DFT results

We ran DFT (PBE) on SrSnTe2 (space group P212121) and found that its energy of formation is -1.0 eV per atom.
When Ra2AgReO6 (space group Fm-3m, cubic) is calculated with r2SCAN meta-GGA, the theoretical band gap is 1.4 eV.